Computed values

Q: What does HSE06 give for a (0 0 1)-oriented Ag4Cu surface (space group Cmcm) (6.0 Å slab)?
A: The electron work function is 4.13 eV.

Q: What does PBEsol give for Cl substituting for Te (site 1 of 3) in Hg6SeTe5 (space group P2) (1 in 10)?
A: The substitutional energy is -0.28 eV.

Task: estimate the BEEF-vdW result for a (1 1 0)-oriented Mg2Zn3Ga4 surface (space group Fmmm) (4.4 Å slab) (remark: doubtful: it includes the strain energy of another functional's geometry).
Answer: E_surf 0.57 J/m^2

Q: What does HISS give for a neutral missing Pt atom (v_Pt) (next to 4 Se and 2 Te) in Pt2Se3Te (space group P1) (36 atoms per supercell)?
A: The density of states N(E) averaged over approximately EF ± 0.4 eV is 0.145 states/eV per atom.

Task: estimate the r2SCAN+SOC result for substitutional Pb on the Sn site (Pb_Sn) (4-fold site) in La2Rh4GaSn3 (space group C222) (substitution level 1/9) (remark: doubtful: it includes the strain energy of another functional's geometry).
Answer: substitutional energy 0.82 eV

Q: What does LDA give for Cs4Mg2Cd2SbAs3 (space group Fmm2)?
A: The V/N is 30.1 Å^3/atom.

Q: What does PBEsol+DMFT give for FeCo3Ni3 (space group R3m)?
A: The largest persistent d-electron local moment in the paramagnet is 1.546 μB, the highest instantaneous on-site magnetic moment of the d electrons is 2.272 μB and the quasi-particle mass in units of the bare band mass is 2.381.

Task: estimate the r²SCAN result for Ga4Se3S (space group P-6m2).
Answer: calculated largest Eg near the Fermi energy 1.356 eV and calculated energy gap between occupied and unoccupied states 1.356 eV